{"compound": "Nb₄V₃MoCr₁₆", "space_group": "P4̄3m", "method": "DFT-r2SCAN", "V/N [Å^3/atom]": 13.1}
{"compound": "Zr₅FeZn₄", "space_group": "P4/mmm", "method": "DFT-PBEsol", "V/N [Å^3/atom]": 17.4}
{"compound": "MgS2", "space_group": "Pa-3", "method": "PET-MAD-S 1.6 (machine-learned potential)", "V/N [Å^3/atom]": 19.0}
{"compound": "HfTiS₂Se₂", "space_group": "C2/m", "method": "r²SCAN+D3(BJ)", "V/N [Å^3/atom]": 22.2}
{"compound": "Na3AsS4", "space_group": "Pmn21", "method": "AM05", "V/N [Å^3/atom]": 28.0}
{"compound": "NbPd₇", "space_group": "I4/mmm", "method": "DFT-r2SCAN", "V/N [Å^3/atom]": 15.1}
{"compound": "TiIrGe", "space_group": "P-6m2", "method": "DFT (LDA)", "V/N [Å^3/atom]": 14.4}
{"compound": "Cs₃H₂F", "space_group": "Immm", "method": "DFT-r2SCAN", "V/N [Å^3/atom]": 30.2}
{"compound": "Sn2SiGeS4Se4", "space_group": "P1", "method": "r²SCAN+D3(BJ)", "V/N [Å^3/atom]": 22.6}
{"compound": "TiAuGa₂", "space_group": "P4/mmm", "method": "DFT-PBEsol", "V/N [Å^3/atom]": 15.7}
{"compound": "Cu₂Sb₂Se₅", "space_group": "C2/m", "method": "r²SCAN+D3(BJ)", "V/N [Å^3/atom]": 24.4}
{"compound": "Cu₂HgSnSe₃S", "space_group": "Cm", "method": "DFT-PBEsol", "V/N [Å^3/atom]": 23.4}
{"compound": "Hf₅CN₄", "space_group": "C2/m", "method": "DFT-PBEsol", "V/N [Å^3/atom]": 11.6}
{"compound": "RhCu₃Ga₃", "space_group": "P6₃/m", "method": "PET-MAD-S 1.6 (machine-learned potential)", "V/N [Å^3/atom]": 13.1}
{"compound": "Rh₅Ni₄", "space_group": "I4/mmm", "method": "DFT-r2SCAN", "remark": "doubtful", "V/N [Å^3/atom]": 12.6}
{"compound": "Pd₃Cu₂Au₃", "space_group": "Amm2", "method": "DFT-r2SCAN", "V/N [Å^3/atom]": 15.2}